Calculated properties

formula, symmetry, case, functional, remark, surface energy [J/m²]
NiLa2S, Cmcm, "(001) facet, 6.2 Å thick film", HISS, doubtful: it includes the strain energy of another functional's geometry, 1.0
AlPd2, I4/mmm, "(101) facet, 14.1 Å thick film", DFT-HSE06, doubtful: it includes the strain energy of another functional's geometry, 1.8
Ta5ZrC6, Cmmm, "(010) facet, 13.4 Å thick film", DFT-PBEsol, -, 1.8
NbTa2Sc3C6, C2/m, "(010) facet, 9.5 Å thick film", SevenNet-l3i5 (machine-learned potential), -, 2.7
SnGa3Pd, P2_1/m, "(010) facet, 5.8 Å thick film", DFT-r2SCAN, -, 0.7
AgNiPt2, P4/mmm, "(110) facet, 7.7 Å thick film", DFT-PBEsol, -, 2.0
ZnBeS2, Pmn2_1, "(110) facet, 9.7 Å thick film", HSE12s, doubtful: it includes the strain energy of another functional's geometry, 1.1
Hf2CSb, R-3m, "(11-20) surface, 10.1 Å film", PET-MAD-S 1.6 (machine-learned potential), -, 2.0